compound; space group; case; method; remark; formation energy [eV/atom]; measured
Ni₂CoFe; #25; -; GGA-PBE; doubtful: it includes the strain energy of another functional's geometry; 0.0; -
Sn2PbSi; R3m; -; r2SCAN+rVV10; -; 0.2; -
Li4AgInSn2; R-3m; -; PET-OMat-S (machine-learned potential); -; -0.3; -
hedenbergite (FeCaSi₂O₆); -; spins ferromagnetic; r2SCAN meta-GGA; doubtful: it includes the strain energy of another functional's geometry; -2.8; FeCaSi2O6 (hedenbergite, C2/c): formation enthalpy -2843.4 kJ/mol (298.15 K)
ordered Si₀.₅Sn₀.₅; #221; -; DFT-LDA; doubtful: it includes the strain energy of another functional's geometry; 0.4; -
PtTe; #166; -; GGA-PBE; doubtful: it includes the strain energy of another functional's geometry; -0.3; -
SnSiGe2; P3m1; -; GGA-PBE; -; 0.1; -
NbRuO₄; #65; -; DFT-LDA; doubtful: it includes the strain energy of another functional's geometry; -2.1; -
Ru₂SrBaO₆; #44; -; WC; doubtful: it includes the strain energy of another functional's geometry; -1.8; -
cubic perovskite CaNbO3; Pm-3m; -; GGA-PBEsol; -; -2.9; -
Nb₃ZrHfN₅; #44; -; PET-OMat-S (machine-learned potential); -; -1.3; -
Ga₃PAs₂; #44; -; r2SCAN meta-GGA; -; -0.5; -
In₂Cu₃Ag₃; #25; -; GGA-PBE; -; 0.0; -
ordered AlP₀.₈Sb₀.₂; #44; -; revPBE+D3(BJ); doubtful: it includes the strain energy of another functional's geometry; -0.4; -
Li₂SbNbO₆; #146; -; GGA-PBEsol; -; -2.2; -
ZrHfPb₂O₆; #225; -; SevenNet-0 (machine-learned potential); -; -2.5; -
Al₂GaInP₃As; #38; Amm2 order with 50% unlike pairs; GGA-PBE; -; -0.4; -
SnPt₂Mn₂Sb; #160; -; GGA-PBEsol; -; -0.3; -
La₂SSe₂; #187; -; GGA-PBE; -; -1.8; -
MoSnSe₄; #156; -; rSCAN; doubtful: it includes the strain energy of another functional's geometry; -0.4; -
ilmenite silver metaantimonate; -; -; SevenNet-0+D3(BJ) (machine-learned potential); -; -1.1; -
HfTiSi4; C2/m; -; GGA-PBE; doubtful: it includes the strain energy of another functional's geometry; -0.5; -
TbCr9Cd2; P4/mbm; -; GGA-PBE; -; 0.4; -
Sn₂PbSe₃; #164; -; PET-MAD-S 1.6 (machine-learned potential); -; -0.5; -
Sc₂GeSnO₇; #8; -; r2SCAN meta-GGA; -; -2.7; -
Sn₅MgO₆; #8; -; PBE+D3(BJ); -; -1.5; -
ZrSi₅N₈; #82; -; PET-OMat-S (machine-learned potential); -; -1.0; -
VCaO₃; #63; -; vdW-DF; doubtful: it includes the strain energy of another functional's geometry; -3.1; -
YGa2AlN4; Pm; -; rVV10; doubtful: it includes the strain energy of another functional's geometry; -0.9; -
NaLaTa2O6; P4/mmm; -; DFT-LDA; doubtful: it includes the strain energy of another functional's geometry; -3.1; -
Au₂Na₂TeSe; #99; -; GGA-PBEsol; -; -0.4; -
GaIn₂YAs₄; #25; -; MACE-MPA-0 (machine-learned potential); -; -0.3; -